DFT results

| crystal | case | theory | remark | standard Gibbs free energy change at 25 °C [kJ mol⁻¹] |
|---|---|---|---|---|
| aqueous conversion of [NbO(C3H2O4)(C3H3O4)(H2O)2] (distorted pentagonal bipyramidal, singlet, ligand bound by 4 carboxyl O, protonated at carboxyl O) to [NbO(C3H2O4)(C3H3O4)(H2O)] (octahedral, singlet, ligand bound by 4 carboxyl O, protonated at carboxyl O) | balanced by liquid water; ligand, in any protonation state: malonate | ωB97M-V/SMD//B3LYP-D4 with no outer waters | not checked against measurements | 6.6 |
| aqueous conversion of [Ta(C6H4O2)2(OH)2]⁻ (distorted octahedral, singlet, ligand bound by 4 phenolic O) to [Ta(C6H4O2)(C6H5O2)(OH)3]⁻ (octahedral, singlet, ligand bound by 3 phenolic O, protonated at phenolic O) | balanced by liquid water; ligand, in any protonation state: catecholate | ωB97M-V/SMD//B3LYP-D4 with no outer waters | not checked against measurements | 25.7 |
| the aqueous conversion of [La(C2H3O2)(OH)(H2O)7]⁺ (capped square antiprismatic, singlet, ligand bound by 1 carboxyl O) to [La(C2H3O2)(OH)(H2O)4]⁺ (pentagonal bipyramidal, singlet, ligand bound by 2 carboxyl O) | balanced by liquid water; ligand, in any protonation state: acetate | ωB97M-V/SMD//B3LYP-D4 with no outer waters | not checked against measurements | -16.1 |
| the aqueous conversion of [Ca(SO4)(H2O)7] (square antiprismatic, singlet, ligand bound by 1 sulfuryl O) to [Ca(SO4)(H2O)6] (capped trigonal prismatic, singlet, ligand bound by 1 sulfuryl O) | balanced by liquid water; ligand, in any protonation state: sulfate | PBE0-D3(BJ)/SMD//B3LYP-D4 with no outer waters | not checked against measurements | -8.3 |
| aqueous conversion of [Fe(C7H4O3)(H2O)4]⁺ (octahedral, sextet, ligand bound by 1 carboxyl O and 1 phenolic O) to [Fe(C7H5O3)(OH)(H2O)4]⁺ (octahedral, sextet, ligand bound by 1 carboxyl O, protonated at phenolic O) | balanced by liquid water; ligand, in any protonation state: salicylate | PBE0-D3(BJ)/SMD//B3LYP-D4 with no outer waters | not checked against measurements | 16.3 |
| aqueous conversion of [Zr(C7H4O3)(H2O)6]²⁺ (square antiprismatic, singlet, ligand bound by 1 carboxyl O and 1 phenolic O) to [Zr(C7H5O3)(OH)(H2O)4]²⁺ (pentagonal bipyramidal, singlet, ligand bound by 1 carboxyl O and 1 phenolic O, protonated at carboxyl O) | balanced by liquid water; ligand, in any protonation state: salicylate | ωB97M-V/SMD//B3LYP-D4 with no outer waters | not checked against measurements | -4.1 |
| the aqueous conversion of [TeO2F2]²⁻ (seesaw, singlet) to [TeOF2(OH)2]²⁻ (square pyramidal, singlet) | balanced by liquid water | LC-ωPBE-D3(BJ)/SMD//B3LYP-D4 with no outer waters | not checked against measurements | 27.8 |
| aqueous conversion of [Fe(CN)2(H2O)4]⁺ (octahedral, doublet, ligand bound by 2 C) to [Fe(CN)(HCN)(OH)(H2O)3]⁺ (octahedral, sextet, ligand bound by 1 C and 1 N, protonated at C) | balanced by liquid water; ligand, in any protonation state: cyanide | PBE0-D3(BJ)/SMD//B3LYP-D4 with no outer waters | not checked against measurements | -38.3 |
| aqueous conversion of [Cu(C3H4N2)3(H2O)2]²⁺ (square pyramidal, doublet, ligand bound by 3 ring N, protonated at ring N ×3) to [Cu(C3H4N2)3(H2O)3]²⁺ (octahedral, doublet, ligand bound by 3 ring N, protonated at ring N ×3) | balanced by liquid water; ligand, in any protonation state: imidazole | ωB97M-V/SMD//B3LYP-D4 with no outer waters | not checked against measurements | 5.7 |
| the aqueous conversion of [AsO3(H3SiO4)]²⁻ (tetrahedral, singlet, ligand bound by 1 O, protonated at O ×3) to [AsO2(H2SiO4)(OH)]²⁻ (tetrahedral, singlet, ligand bound by 1 O, protonated at O ×2) | balanced by liquid water; ligand, in any protonation state: silicate | r2SCAN-D4/SMD//B3LYP-D4 with no outer waters | not checked against measurements | 0.1 |
| aqueous conversion of [MoOF(OH)3(H2O)]⁻ (distorted octahedral, doublet) to [MoOF(OH)3]⁻ (square pyramidal, doublet) | stoichiometry completed with H₂O(l) | LC-ωPBE-D3(BJ)/SMD//B3LYP-D4 with no outer waters | not checked against measurements | -18.9 |
| aqueous conversion of [Zr(C6H10NO4)(OH)(H2O)2] (capped octahedral, singlet, ligand bound by 2 alcohol O, 1 amine N and 1 carboxyl O) to [Zr(C6H11NO4)(OH)2(H2O)] (pentagonal bipyramidal, singlet, ligand bound by 1 alcohol O, 1 alcohol OH, 1 amine N and 1 carboxyl O, protonated at coordinated alcohol O) | balanced by liquid water; ligand, in any protonation state: bicinate | ωB97M-V/SMD//B3LYP-D4 with no outer waters | not checked against measurements | -0.4 |